With r2SCAN+SOC, we obtain for B2Ga3P3Sb2(11-20) surface (R3m) (3.8 Å thin film) (remark: doubtful: it includes the strain energy of another functional's geometry) a surface energy of 0.4 J/m². With PBEsol, we obtain for HfN(10-10) surface (P63/mmc) (10.8 Å thin film) a surface energy of 2.4 J/m².